| Crystal | Space group | System | Method | Remark | Result |
|---|---|---|---|---|---|
| orthorhombic Pt₅PdNb₂ | C222 | - | PBEsol | - | average DOS within approximately ±0.4 eV of the Fermi level 0.550 states/eV per atom; Voigt–Reuss–Hill shear modulus 116.3 GPa; Young's modulus (Voigt–Reuss–Hill average) 305.7 GPa; highest Gamma-point phonon wavenumber of the calculated cell 199.5 cm-1; mixing energy relative to NbPd₃ and NbPt₃ in the I4/mmm structure -8.062 meV per atom; Hill-averaged Poisson ratio 0.314 |
| Sn4SSe7 | P3m1 | on the lattice of Pt4SSe7 | rVV10 | - | average DOS within approximately ±0.4 eV of the Fermi level 0.286 states/eV per atom |
| VCrB4 | Pmmm | - | TM | - | average DOS within approximately ±0.4 eV of the Fermi level 0.424 states/eV per atom; spin polarisation of the electronic states near the Fermi level 7.91 %; largest single-site spin moment (m_max) 1.314 Bohr magnetons |
| Ta4Nb4CoRu | Cmmm | - | vdW-DF-C09 | - | average DOS within approximately ±0.4 eV of the Fermi level 0.785 states/eV per atom; spin polarisation of the electronic states near the Fermi level -0.49 %; largest single-site spin moment (m_max) 0.362 Bohr magnetons |
| alpha-ZrSi | Pnma | - | AM05 | - | average DOS within approximately ±0.4 eV of the Fermi level 0.323 states/eV per atom |
| ZnAs2 | P-3m1 | - | HSE06 | doubtful | average DOS within approximately ±0.4 eV of the Fermi level 0.335 states/eV per atom |
| orthorhombic Ru₃Cu₃NbTa₂Ti₃ | Cmm2 | - | r²SCAN+rVV10 | - | average DOS within approximately ±0.4 eV of the Fermi level 0.625 states/eV per atom |
| monoclinic AuMoSe₄ | P2/m | - | r²SCAN+rVV10 | - | average DOS within approximately ±0.4 eV of the Fermi level 0.464 states/eV per atom |
| hexagonal AlScB₄ | P6/mmm | 1/1 superlattice | LDA | - | average DOS within approximately ±0.4 eV of the Fermi level 0.196 states/eV per atom |
| orthorhombic Co₂IrNi | F222 | - | LDA | - | average DOS within approximately ±0.4 eV of the Fermi level 1.661 states/eV per atom; spin polarisation of the electronic states near the Fermi level -15.98 %; largest single-site spin moment (m_max) 1.386 Bohr magnetons |
| monoclinic Cu₃Ir₂ | C2/m | - | r2SCAN | - | average DOS within approximately ±0.4 eV of the Fermi level 0.624 states/eV per atom; highest Gamma-point phonon wavenumber of the calculated cell 253.3 cm-1 |
| trigonal CTiV | P3m1 | 1/1 superlattice | PBEsol | - | average DOS within approximately ±0.4 eV of the Fermi level 0.868 states/eV per atom; highest Gamma-point phonon wavenumber of the calculated cell 660.5 cm-1; unscreened plasma energy averaged over polarisation directions 4.073 eV; basal-plane Drude plasma energy ħω_p 4.205 eV; c-axis Drude plasma frequency 3.794 eV; direction-averaged ρλ 7.497 10⁻¹⁶ Ω m² |
| Au2Ag8InSb | C2/m | - | vdW-DF-cx | doubtful | average DOS within approximately ±0.4 eV of the Fermi level 0.259 states/eV per atom |
| hexagonal Ir₃Nb | P6₃/mmc | - | HSE06 | - | average DOS within approximately ±0.4 eV of the Fermi level 0.288 states/eV per atom |
| orthorhombic Si₄CGe₃ | Amm2 | - | r2SCAN | - | average DOS within approximately ±0.4 eV of the Fermi level 0.076 states/eV per atom |
| tetragonal Mn₄Mg₄Si₃Ge | I4mm | uniaxial strain ∥ [110]: +1% | rev-vdW-DF2 | not the ground state; doubtful: the result may owe much to the strain of another method's geometry | average DOS within approximately ±0.4 eV of the Fermi level 0.611 states/eV per atom; spin polarisation of the electronic states near the Fermi level -19.57 %; largest single-site spin moment (m_max) 2.124 Bohr magnetons |
| monoclinic GeCSi₆ | Pm | - | r2SCAN | - | average DOS within approximately ±0.4 eV of the Fermi level 0.081 states/eV per atom; highest Gamma-point phonon wavenumber of the calculated cell 685.0 cm-1; mixing energy relative to GeSi₃ and CSi₃ in the P2/m structure 13.18 meV per atom |
| tetragonal Al₃IrFe₂ | P4/mmm | - | PBEsol+SOC | - | average DOS within approximately ±0.4 eV of the Fermi level 0.769 states/eV per atom; largest single-site spin moment (m_max) 0.582 Bohr magnetons; largest absolute orbital contribution to an atom's magnetic moment 0.043 Bohr magnetons |
| tetragonal Nb₂TaN₃ | P4/mmm | - | HSE06 | - | average DOS within approximately ±0.4 eV of the Fermi level 0.519 states/eV per atom |
| orthorhombic AlInSc₄ | Amm2 | - | MS-PBEl | - | average DOS within approximately ±0.4 eV of the Fermi level 1.101 states/eV per atom |
| monoclinic SnSc₂Te | C2/m | - | rev-vdW-DF2 | - | average DOS within approximately ±0.4 eV of the Fermi level 0.328 states/eV per atom |
| trigonal Pb₄Sn₅Si₃ | P3m1 | cell parameters taken from Sn₅Ge₄Si₃ | PBEsol | - | average DOS within approximately ±0.4 eV of the Fermi level 0.206 states/eV per atom |
| MgTi2O4 | Fd-3m | +1% biaxial strain in the (110) plane | PBEsol | - | average DOS within approximately ±0.4 eV of the Fermi level 0.583 states/eV per atom; energy difference ΔE with respect to the unstrained lattice 1.736 meV per atom; ⟨σ_∥⟩ (tension positive) 2.589 GPa |
| tetragonal Ca₆LaSr₃Ba₂ | I4mm | - | r2SCAN | - | average DOS within approximately ±0.4 eV of the Fermi level 1.437 states/eV per atom; highest Gamma-point phonon wavenumber of the calculated cell 141.5 cm-1 |